DFT results

Formula, Case, Method, Remark, Result
zinc-blende Si0.5Ge0.5, "Zr_Si center, an ordered alloy, charge 0, atom: Ge with 4 Si at 2.40 to 2.42 Å, 3.8 Å from the defect", HSE06 ΔSCF on r2SCAN geometries, such values missed their lab check; one k-point can split like atoms by about 0.3 eV, Ge 2p core-level shift relative to the perfect crystal 0.11 eV
alpha-Ge, "(Al_Ge–H_i) defect complex, at the measured lattice, charge 0, atom: Ge with 1 Al at 2.41 Å and 3 Ge at 2.43 to 2.44 Å, 2.4 Å from the defect", PBEsol ΔSCF on r2SCAN geometries, such values missed their lab check; one k-point can split like atoms by about 0.3 eV, Ge 2p core-level shift relative to the perfect crystal -0.30 eV
SiO2 on Si0.75Ge0.25(001) strained to Si, Ge atom (bonded to 3 Si at 2.43 to 2.65 Å and 1 Ge at 2.46 Å; 2.0 Å from the defect's centre; 5.8 Å into the Si0.75Ge0.25 from the interface) at a Si vacancy (charge -1; spin moment 1 μB; 4.8 Å into the Si0.75Ge0.25 from the interface) in a stack, r2SCAN ΔSCF on HSE06 geometries, atoms' shifts narrowly missed their lab check; one small model of the interface; the alloy is an ordered stand-in; the mean of any spin-split line; not converged with the cell's size, Ge 2p BE shift vs. the same atom without the defect -0.40 eV